1. Al3 Ru4 W1 (space group I4/mmm), uniaxial ε_[100] = -2.25%, ε_⊥ = 0: DFT-PBEsol minimum optical phonon frequency ω_min at the Γ point (imaginary modes negative) 135.3 1/cm
2. Cd1 Hg4 La1 (space group P4/mmm), lattice parameters set to Mg4LaCd values: PET-OMAD-S (machine-learned potential) minimum optical phonon frequency ω_min at the Γ point (imaginary modes negative) 30.63 1/cm
3. As1 Rh1 Se1 (space group P213), under 10 GPa: PET-OMat-S (machine-learned potential) minimum optical phonon frequency ω_min at the Γ point (imaginary modes negative) 121.4 1/cm
4. C2 N4 Sn1 (space group Pn-3m): DFT-PBEsol minimum optical phonon frequency ω_min at the Γ point (imaginary modes negative) -140.2 1/cm, orientationally averaged electronic relative permittivity ε_r,∞ 2.312, orientationally averaged refractive index in the long-wavelength limit 1.521, linear birefringence (e-ray index minus o-ray index) 0.000
5. ordered LaP0.5Sb0.5 (space group P4/mmm): PET-OMat-S (machine-learned potential) minimum optical phonon frequency ω_min at the Γ point (imaginary modes negative) 55.65 1/cm
6. Li1 Sc1 Se4 Zn2 (space group I-42m), under 0.5 GPa: DFT-r2SCAN minimum optical phonon frequency ω_min at the Γ point (imaginary modes negative) 69.69 1/cm, orientationally averaged electronic relative permittivity ε_r,∞ 5.686, orientationally averaged refractive index in the long-wavelength limit 2.385, linear birefringence (e-ray index minus o-ray index) 0.065
7. Al1 C1 Lu3 (space group Pm-3m), lattice parameters set to Y3AlC values: SevenNet-l3i5 (machine-learned potential) minimum optical phonon frequency ω_min at the Γ point (imaginary modes negative) 71.05 1/cm
8. Au1 Bi1 O1 Se1 (space group P4/nmm): MACE-MPA-0+D3(BJ) (machine-learned potential) minimum optical phonon frequency ω_min at the Γ point (imaginary modes negative) -45.16 1/cm
9. Bi1 S1 Sb1 Te2 (space group Cm), uniaxial ε_[010] = +2%, ε_⊥ = 0: r2SCAN+D3(BJ) minimum optical phonon frequency ω_min at the Γ point (imaginary modes negative) -54.39 1/cm
10. Au1 Ga2 In1 (space group P4/mmm), lattice parameters set to AuInSn2 values: DFT-PBEsol minimum optical phonon frequency ω_min at the Γ point (imaginary modes negative) -27.89 1/cm
11. ZnSiAs2 (space group R3m), -2% biaxial strain in the (11-20) plane: DFT-PBEsol minimum optical phonon frequency ω_min at the Γ point (imaginary modes negative) 55.67 1/cm
12. YCd2 (space group P6/mmm): DFT-HSE06 minimum optical phonon frequency ω_min at the Γ point (imaginary modes negative) 70.84 1/cm